{"formula": "Sr5Ir3O12", "sg": "P-62m", "xc": "r2SCAN", "density of states at the Fermi level with spin-orbit coupling [per eV per atom]": 0.17}
{"formula": "Ba3Sr2Pt2", "sg": "C2/m", "xc": "r2SCAN", "density of states at the Fermi level with spin-orbit coupling [per eV per atom]": 0.46}
{"formula": "Y6Pt2AsSe3", "sg": "C2/m", "xc": "r2SCAN", "density of states at the Fermi level with spin-orbit coupling [per eV per atom]": 0.30}
{"formula": "Cu2AuF8", "sg": "P-1", "xc": "r²SCAN+U+rVV10", "density of states at the Fermi level with spin-orbit coupling [per eV per atom]": 0.67}
{"formula": "KPdIrO6", "sg": "P312", "xc": "r2SCAN", "density of states at the Fermi level with spin-orbit coupling [per eV per atom]": 0.35}
{"formula": "Yb3Pt3TlPb2", "sg": "Amm2", "xc": "r2SCAN", "density of states at the Fermi level with spin-orbit coupling [per eV per atom]": 1.58}
{"formula": "Ba5Si2Sb", "sg": "I4/mcm", "xc": "r2SCAN", "density of states at the Fermi level with spin-orbit coupling [per eV per atom]": 0.02}
{"formula": "MgIr3(SO4)6", "sg": "R3", "xc": "r2SCAN", "density of states at the Fermi level with spin-orbit coupling [per eV per atom]": 0.36}